Computed values

| Crystal | Symmetry | Case | Method | Remark | Result |
|---|---|---|---|---|---|
| hexafluoroacetylacetone (enol) adsorbed on Si(100)-(2×1), with one OH and one H on each dimer, and every OH on the same side of the row | - | coverage 0.85 per nm², intact | rev-vdW-DF2//r²SCAN+rVV10 | not checked against measurements; at best metastable, as a reacted form is lower in r2SCAN+rVV10 | adsorbate binding energy E$_b$ (more negative = stronger binding) -0.58 eV |
| one additional F atom incorporated in an amorphous WSi$_2$ matrix | - | mean over cells, without zero-point energy | RPBE on rescaled r²SCAN geometries | not checked against measurements; a cell of the glass isn't fully settled; a most stable site has a host atom moved to another place, and a lower one may have been missed; a learned potential made the glass | solution energy E$_s$ per dissolved atom at the energetically preferred site, from F$_2$ gas -2.08 eV |
| OH⁺ + Ti(OH)$_3$ + 2e⁻ fragmentation channel of gas-phase Ti(OH)$_4$ under electron impact | - | - | CCSD(T)//ωB97X-D3(BJ) | not checked against measurements | thermochemical threshold at 0 K 17.50 eV |
| cubic Y$_2$O$_3$ | - | diffusion of interstitial germanium, path: the lowest for long-range travel, charge 0 | r²SCAN | a rival form or path lies close; not checked against measurements | ΔP$_{min}$, lowest principal value of the transition-state elastic dipole tensor less the orientational average of the ground-state one (P > 0 for expansion) -7.1 eV; middle principal value of the elastic dipole difference between the transition state and the orientational average of the ground state, positive for expansion 1.1 eV; ΔP$_{max}$, largest principal elastic dipole of the transition state after subtracting the orientation-averaged ground-state dipole (positive for dilatation of the crystal) 9.7 eV |
| interstitial H near the interface of amorphous HfO2 on amorphous InGaZn4O7 | - | 4.7 Å into the amorphous HfO2 from interface 1, bonded to 1 O at charge +1, bonded to 3 Hf at charge -1 | HSE | one site in one model | integrated spin density in charge state +1 0.00 Bohr magnetons; shortest bond length of the H atom, to O, charge state +1 0.994 angstrom; IAO charge of the H atom, charge state +1 0.36 e |
| K single atom on defective free-standing 1H-MoSe$_2$ monolayer with one missing Mo atom | - | - | RPBE on r²SCAN+rVV10 geometries | the same calculation in r2SCAN+rVV10 missed its lab check | binding strength at the deepest site, measured from the isolated atom (positive if bound) 2.30 eV; transition-state energy relative to the isolated atom, for passage through the sheet 0.28 eV; most favourable site energy, adatom on the perfect sheet taken as zero -1.44 eV; relative energy of the pass-through transition state (zero: adatom on pristine sheet) 1.14 eV |
| adsorbed SiH$_4$ on Si/Ti-terminated Ti$_5$Si$_3$(0001) | - | - | optB88-vdW//rev-vdW-DF2 | the same calculation in rev-vdW-DF2 missed its lab check; the program warned about an electronic state | adsorption energy ΔE$_{ads}$ (exothermic negative) -2.27 eV |
| Si dangling bond (two Si and one O back bonds) near the interface of La-doped HfO$_2$/SiO$_2$/Si(001) | - | 0.5 Å into the Si from interface 1, the upper (001) face of Si against SiO2 | TASK | one site in one model; the same calculation in HSE06 failed its lab check | 0/-1 trap level above the silicon valence band edge 0.93 eV |
| (01-12) Al$_2$O$_3$ surface | R-3c, rhombohedral | corundum-type structure, 17.4 Å slab, relaxed in the 1×1 cell, cut between atomic planes 1.35 Å apart, with O outermost on both sides, for the Al atom 0.41 Å below the outermost atom | r²SCAN | - | out-of-plane displacement Δz from the bulk site (positive outward) -0.10 angstrom; in-plane displacement from the bulk position 0.14 angstrom; q$_{Bader}$ 2.50 e; shortest Al-O interatomic distance 1.773 angstrom |
| polar orthorhombic (Pca21) Hf$_{0.5}$Zr$_{0.5}$O$_2$ with Al on 6.25% of the cation sites and compensating vacancies on 1.56% of the O sites | - | clamped to the polar phase's (001) plane at +2% biaxial strain, in its own lowest orientation, one quasi-random Hf15Zr15Al2O63 cell | r²SCAN+rVV10 | - | CN_eff(Al) 5.0; mean bond length of aluminum atoms 1.905 angstrom; CN_eff(Hf) 6.4; mean bond length of hafnium atoms 2.128 angstrom; CN_eff(Zr) 6.4; mean bond length of zirconium atoms 2.140 angstrom |
| dehydrated a-SiO$_2$ (strained, exposed Si sites, 1.4 free OH nm⁻²) | - | surface Si atom (bonded to 4 O, and to O of the adsorbate; 1.0 Å below the adsorbate-free surface's top heavy atom) beside intact adsorbed H2O2, coverage 0.69 per nm² | HSE06 ΔSCF on r²SCAN+rVV10 geometries | its lab check passed, but had no case like this; one small patch, and a learned potential made the glass; the surface is metastable, as it has a lower form | Si 2p3/2 BE (vs. E$_{vac}$ of the adsorbate-free surface, one-point calibration to experiment) 109.56 eV; binding energy offset of the silicon 2p3/2 photoemission peak from the substrate's own peak 0.71 eV |
| a-In–Ga–Zn–O with cation ratio In:Ga:Zn = 3:1:2 | - | O atom (bonded to 2 In, 1 Ga and 1 Zn; 2.86 Å from the defect) at an O vacancy holding two H (charge 0; as two H on metals; the missing O was bonded to 2 In and 1 Ga; nearest metals In at 1.8 Å, Ga at 2.1 Å, In at 2.4 Å, Ga at 3.1 Å and Zn at 3.4 Å) | HSE06 on r²SCAN geometries | such values missed their lab check; a learned potential made the glass; includes a lasting rearrangement of the glass | C_Q (e²qQ/h) of ¹⁷O 3.29 MHz |
| aqueous ligand exchange [ZrF$_2$(H$_2$O)$_6$]²⁺ + F⁻ → [ZrF$_3$(H$_2$O)$_5$]⁺ + H$_2$O | - | - | LC-ωPBE-D3(BJ)/SMD//B3LYP-D4 with no outer waters | the same calculation in ωB97M-V/SMD missed its lab check; the method's mean absolute error on like measurements is 8.8 log units | base-10 logarithm of the binding constant K at 25 °C 20.7 |
| atomic Cl adsorbed on 4H-SiC(0001), with one OH on each top Si atom | - | coverage 1.02 per nm² | RPBE-D3//r²SCAN+rVV10 | not checked against measurements; a self-trapped state could be lower; the gap nearly closes, so it's sensitive to the cell and method; an idealized termination | adsorbate binding energy E$_b$ (more negative = stronger binding) -0.33 eV; E$_{ad}$ referenced to 0.5 Cl$_2$ 0.96 eV |
| gaseous WF4Cl2⁺ | - | doublet, cation of: dichlorotetrafluorotungsten | ωB97X-D3(BJ) | - | smallest fluorine–tungsten–fluorine angle 89 °; maximum bond angle θ(F-W-F) 178 ° |
| Pca2₁ Hf$_{0.5}$Zr$_{0.5}$O$_2$ with Sc on 12.5% and Ta on 12.5% of the cation sites | - | stress-free, one quasi-random Hf12Zr12Sc4Ta4O64 cell, lowest unconstrained path found for polarization reversal in 32 formula units | HSE06 on r²SCAN+rVV10 geometries | the saddle is unconfirmed | computed band gap (at the transition state) 5.15 eV |
| a free-standing (100) film of 6 cation layers cut from polar orthorhombic (Pca21) HfO2 | - | polar axis c, with 1 HCl taken up on each face per 25 Å² cell | r²SCAN on r²SCAN+rVV10 geometries | not checked against measurements; sensitive to the arrangement of H | absolute electrostatic potential energy difference between the vacuum regions on either side of the slab 0.00 eV |
| bare Mo(110) slab | - | reaction Mo(cht)(CO)3 → Mo(cht)(CO)2* + CO* (Mo(cht)(CO)3 = tricarbonyl(cycloheptatriene)molybdenum) at a full inhibitor layer of acetylacetone (enol) (bound by Hacac → C5H7O2* + ½ H2; 3.3 per nm²), less one molecule per cell,, 1.54 nm² cell, gas at 10 Pa | transition-state theory on rev-vdW-DF2//r²SCAN+rVV10 | not checked against measurements; a higher saddle may lie on the way; no saddle was found; the products lie above the transition state; with estimated vibrations | log10 of forward reaction events per site per second at 250 °C, disregarding the reverse reaction 3.8 |
| polar dissociation of an isolated SeO(OH) molecule to Se(OH)⁺ and O⁻ by electron impact | - | - | B2GP-PLYP-D3(BJ)//ωB97X-D3(BJ) | not checked against measurements | thermochemical threshold at 0 K 11.77 eV |
| gaseous MoF3 | - | 10 Pa in 100 Pa of N2 | unimolecular rate theory on r²SCAN-D4//PBE0-D3(BJ) | the same calculation in ωB97M-V missed its lab check on main-group rates | log10 of the upper limit to the total single-step unimolecular decomposition rate in s⁻¹ at 100 °C -59.5; log10 of the upper limit to the total single-step unimolecular decomposition rate in s⁻¹ at 200 °C -44.2; log10 of the upper limit to the total single-step unimolecular decomposition rate in s⁻¹ at 300 °C -34.2; log10 of the upper limit to the total single-step unimolecular decomposition rate in s⁻¹ at 400 °C -27.3 |
| CaF2-type CoSi$_2$ | - | cobalt-vacancy-assisted migration of cobalt-site tungsten, path: the lowest for long-range travel | GGA-PBEsol | not checked against measurements | ΔP$_{min}$, lowest principal value of the transition-state elastic dipole tensor less the orientational average of the ground-state one (P > 0 for expansion) -2.0 eV; middle principal value of the elastic dipole difference between the transition state and the orientational average of the ground state, positive for expansion 7.4 eV; ΔP$_{max}$, largest principal elastic dipole of the transition state after subtracting the orientation-averaged ground-state dipole (positive for dilatation of the crystal) 12.6 eV |
| Mo5Si3 | I4/mcm | interstitial Mo, having pushed one Si off its site | r²SCAN | - | ΔV$_{rel}$, 192-site supercell 22.5 Å³; nearest defect atom–Si distance 2.48 angstrom |
| amorphous Ta$_2$O$_5$ with 4.7 OH/nm² | - | tetrakis(dimethylamido)hafnium adsorbed on a full inhibitor layer of (dimethylamino)trimethylsilane (bound by SiMe3(NMe2) + H* → SiC3H9* + C2H7N; 3.9 per nm²), 1.27 nm² cell | ωB97M-V//r²SCAN+rVV10 | not checked against measurements; one patch of a glass that a learned potential made; the slab has a lower form | ΔE$_{ads}$ for the molecularly adsorbed state (negative = stable) -0.81 eV |
| gaseous Si(NMe2)3(NEtMe)⁺ | - | doublet, cation of: tris(dimethylamino)(ethylmethylamino)silane | ωB97X-D3(BJ) | - | q$_{Hirshfeld}$(Si) 0.49 e; minimum q$_{Hirshfeld}$ among the NMe₂ ligands 0.00 e; maximum Hirshfeld charge among the dimethylamido ligands 0.03 e; net Hirshfeld charge on the ethylmethylamide ligand 0.47 e; Hirshfeld ρ$_s$(Si) 0.02; minimum Hirshfeld spin population on a single dimethylamido ligand 0.01 |
| a-In–Ga–Zn–O with cation ratio In:Ga:Zn = 1:3:2 | - | O atom (bonded to 2 In, 1 Ga and 1 Zn; 2.69 Å from the defect) at interstitial H (charge -1; as a hydroxyl; nearest metals Zn at 2.4 Å, In at 2.7 Å, Ga at 2.7 Å, Zn at 2.7 Å and In at 2.8 Å) | r²SCAN | not checked against measurements; a learned potential made the glass; metals trap two of the electrons, and in HSE06 such forms are almost never as stable as charge +1; includes a lasting rearrangement of the glass; without the cell's charged background, about 0.2 eV higher per unit of positive charge; with the core hole its sign may differ | initial-state contribution to the O 1s binding energy shift from the average over O atoms in the defect-free film -0.11 eV; initial-state O 1s core-level shift (CLS) from the same atom's binding energy in the pristine structure 0.10 eV |
| a-In–Ga–Zn–O with cation ratio In:Ga:Zn = 2:1:1 | - | O atom (bonded to 1 In and 2 Ga; 3.27 Å from the defect) at an O vacancy (charge +2; the missing O was bonded to 1 In, 1 Ga and 1 Zn; nearest metals Ga at 2.1 Å, Zn at 2.1 Å, In at 2.3 Å, In at 3.7 Å and In at 3.8 Å) | LAK on r²SCAN geometries | such values missed their lab check; a learned potential made the glass | C_Q (e²qQ/h) of ¹⁷O 3.73 MHz |
| a-In–Ga–Zn–O with cation ratio In:Ga:Zn = 2:2:1 | - | O atom (of a hydroxyl; neighbours In at 2.17 Å (which has 6 O), In at 2.24 Å (6 O), In at 2.28 Å (6 O); H at 0.988 Å; 0.99 Å from the defect) at interstitial H (charge +1; as a hydroxyl; nearest metals In at 2.3 Å, Ga at 2.6 Å, In at 2.6 Å, In at 2.7 Å and Ga at 2.9 Å), 1 eV broadening, energy scale calibrated to ZnO's measured peak | r²SCAN with a full core hole | such values missed their lab check; a learned potential made the glass | O K-edge onset energy (σ = 0.25 Mb) 533.27 eV; E$_{centroid}$ (O K-edge XAS, 528–548 eV) 539.34 eV; photon energy of the 1st of 2 absorption maxima at the oxygen K edge 535.1 eV; position of the 2nd of 2 oxygen K-edge absorption peaks 539.6 eV |
| outward diffusion of B at the Ru/Si-terminated CsCl-type RuSi(110) surface | - | 1.4 B atoms/nm², from its most stable site 2.15 to 4.3 Å deep to that up to 2.15 Å deep | BEEF-vdW + harmonic transition-state theory on rescaled rev-vdW-DF2 geometries and vibrations | not checked against measurements | base-10 logarithm of the rate constant in s⁻¹ at 200 °C -10.5; base-10 logarithm of the rate constant in s⁻¹ at 300 °C -6.4; base-10 logarithm of the rate constant in s⁻¹ at 400 °C -3.5 |
| disordered RuO2 layer on Ru(0001), with 3.8 OH per nm² (a model of ruthenium's native oxide) | - | tetrakis(dimethylamido)hafnium adsorbed on a full inhibitor layer of acetic acid (bound by AcOH + OH* → C2H3O2* + H2O; 3.8 per nm²), 1.57 nm² cell | r²SCAN+rVV10 | one patch of a glass that a learned potential made | d(Hf_mol···O_inh), shortest 2.13 angstrom; elevation of the precursor's Hf above the highest non-hydrogen atom of the undisturbed layer 0.1 angstrom; sum of the Bader net atomic charges over the adsorbed molecule 0.81 e |
| gaseous GeHMeCl2⁻ | - | doublet, anion of: dichloro(methyl)germane | ωB97X-D3(BJ) | - | zero-point energy 1.246 eV; harmonic frequency of the softest vibrational mode 96 cm⁻¹; highest harmonic vibrational frequency 3163 cm⁻¹ |
| Al | Fm-3m, cubic | in tension along [100], other stresses relaxed | r²SCAN | past the first instability in r2SCAN | frequency of the softest non-translational phonon mode in a small supercell under 20% tensile strain (negative values denote imaginary modes) -1.50 THz; frequency of the softest non-translational phonon mode in a small supercell under 22.5% tensile strain (negative values denote imaginary modes) -2.02 THz; frequency of the softest non-translational phonon mode in a small supercell under 25% tensile strain (negative values denote imaginary modes) -2.44 THz |
| pair of neutral Co and Zn atoms in vacuum | - | lowest electronic state found, relative to the separate atoms | scalar-relativistic LDA | not checked against measurements | interatomic potential energy U(r) at r = 1.2 Å 31.87 eV; interatomic potential energy U(r) at r = 1.3 Å 19.52 eV; interatomic potential energy U(r) at r = 1.4 Å 11.90 eV; interatomic potential energy U(r) at r = 1.5 Å 7.157 eV; interatomic potential energy U(r) at r = 1.6 Å 4.215 eV; interatomic potential energy U(r) at r = 1.8 Å 0.711 eV |